{"formula": "MgPt2Cd", "sg": "P4/mmm", "xc": "DFT-PBEsol", "phonon-limited resistivity at 300 K along the best direction [μΩ cm]": 2.99, "ratio of the highest to the lowest resistivity by direction": 1.35, "phonon-limited resistivity at 77 K by Ziman's formula [μΩ cm]": 0.73, "rise of the phonon-limited resistivity with temperature at 300 K [% per K]": 0.35, "Drude lifetime of the electrons at 300 K [fs]": 27.5, "plasma energy in PBEsol [eV]": 7.01}
{"formula": "MgTi3N4", "sg": "R-3m", "xc": "DFT-PBEsol", "phonon-limited resistivity at 300 K along the best direction [μΩ cm]": 41.92, "ratio of the highest to the lowest resistivity by direction": 1.82, "phonon-limited resistivity at 77 K by Ziman's formula [μΩ cm]": 3.78, "rise of the phonon-limited resistivity with temperature at 300 K [% per K]": 0.44, "Drude lifetime of the electrons at 300 K [fs]": 7.0, "plasma energy in PBEsol [eV]": 3.78}
{"formula": "LiPt2Zn", "sg": "Fm-3m", "xc": "DFT-PBEsol", "phonon-limited resistivity at 300 K along the best direction [μΩ cm]": 3.86, "ratio of the highest to the lowest resistivity by direction": 1.00, "phonon-limited resistivity at 77 K by Ziman's formula [μΩ cm]": 0.75, "rise of the phonon-limited resistivity with temperature at 300 K [% per K]": 0.36, "Drude lifetime of the electrons at 300 K [fs]": 27.6, "plasma energy in PBEsol [eV]": 6.77}
{"formula": "SrPdH", "sg": "P4/mmm", "xc": "DFT-PBEsol", "phonon-limited resistivity at 300 K along the best direction [μΩ cm]": 5.33, "ratio of the highest to the lowest resistivity by direction": 2.46, "phonon-limited resistivity at 77 K by Ziman's formula [μΩ cm]": 1.43, "rise of the phonon-limited resistivity with temperature at 300 K [% per K]": 0.502, "Drude lifetime of the electrons at 300 K [fs]": 17.7, "plasma energy in PBEsol [eV]": 5.60}